Calculated properties

Compound	System	Functional	Remark	Core-level Ru 3d5/2 binding energy (from the Fermi level, calibrated to one measured line) [eV]	Core-level Ru 3d5/2 binding-energy shift (relative to the substrate's own line) [eV]
clean Ru(0001)	surface Ru atom (bonded to 9 Ru, and to N of the adsorbate; level with the adsorbate-free surface's top heavy atom) beside the adsorbed product of the step aniline → NHPh* + H* (aniline dissociates at a bond to H), coverage 0.99 per nm²	PBEsol ΔSCF on r2SCAN+rVV10 geometries	its lab check passed, but had no case like this; the product may have lower forms	279.91	-0.08